Calculated properties

Calculations on C24H30CdN4O10S2 [C2, monoclinic] with r2SCAN+rVV10 shifted to the HSE06 gap yield a long-wavelength limit of the optical refractive index n_∞ of 1.70, an electronic dielectric constant of 2.89, a 589 nm refractive index of 1.73, a zero-frequency electronic birefringence Δn(0) of 0.166, an optical anisotropy Δn (589 nm) of 0.188 and an Abbe value of 32.